{"formula": "ZrAuIn", "sg": "F-43m", "xc": "GAM", "atomic volume [Å³/atom]": 24.0}
{"formula": "SrBaGeSe₄", "sg": "Pm", "xc": "LDA", "remark": "doubtful: it includes the strain energy of another functional's geometry", "Ba₂GeSe₄–Sr₂GeSe₄ mixing energy (P21/m endmembers as reference) [meV per atom]": 8.373}